{"formula": "MoNb5N6", "sg": "Cmmm", "xc": "DFT (PBE)", "density of states within about 0.4 eV of the Fermi level [states/eV per atom]": 0.511}
{"formula": "WMoO6", "sg": "Imma", "case": "-1.5% biaxial strain in the (001) plane", "xc": "DFT (PBEsol)", "volume [Å³ per atom]": 13.8}